DFT results

Hf2CGe in #44 / MACE-MPA-0 (machine-learned potential) / shear modulus (VRH average): 56.33 GPa / VRH-averaged elastic modulus E: 139.5 GPa / isotropic Poisson ratio (VRH): 0.239 / v_L (polycrystal): 3.669 km s⁻¹ / polycrystalline transverse sound velocity: 2.150 km s⁻¹ / elastic Debye temperature θ_D: 287.5 K